compound  space group  case  theory  result
MoWTa6  I4/mmm  -  r²SCAN+SOC  average DOS within approximately ±0.2 eV of the Fermi level 1.070 states/eV per atom
TcNa2I6  R-3  2D sheet, 2 ML  vdW-DF3-opt1  average DOS within approximately ±0.2 eV of the Fermi level 1.066 states/eV per atom
Mg2AuAg  Fm-3m  (110) surface, 13.9 Å film  DFT-PBEsol  average DOS within approximately ±0.2 eV of the Fermi level 0.325 states/eV per atom
Mg3La3Au2In  P-62m  -  HISS  average DOS within approximately ±0.2 eV of the Fermi level 0.625 states/eV per atom
Sc2NbZn  P4/mmm  (110) surface, 4.3 Å film  rVV10  average DOS within approximately ±0.2 eV of the Fermi level 1.052 states/eV per atom
Ni5Co  Cmmm  -  HSEsol  average DOS within approximately ±0.2 eV of the Fermi level 0.363 states/eV per atom; electron spin polarization in an energy window around E_F -46.47 %; maximum spin magnetic moment on a single atom 2.147 μB
(010) BiIn2Au3 surface  Cmcm  7.7 Å thick  DFT-PBEsol  average DOS within approximately ±0.2 eV of the Fermi level 0.538 states/eV per atom
Al4CuCo2Ru  I4/mmm  -  DFT-HSE06  average DOS within approximately ±0.2 eV of the Fermi level 0.176 states/eV per atom